First-principles data

Compound	System	Functional	Remark	Fermi level at the -1/-2 charge-state crossover, relative to the monolayer WS2 VBM [eV]	(-1/-2) transition level below the conduction band minimum of monolayer WS2 [eV]	(-1/-2) charge transition level above the VBM of amorphous HfO2 [eV]	CTL (-1/-2) depth below the a-HfO2 CBM [eV]
O at an interstitial site near the interface between the WS2 monolayer and its amorphous HfO2 overlayer	0.1 Å into the monolayer WS2 from interface 1, bonded to 1 S at charge 0, bonded to 1 H + 1 Hf at charge -2	HSE06+D3(BJ)	one site in one model; a metastable level; the defect moves or rebonds away from this site; this method missed its lab check	0.30	1.77	1.56	4.00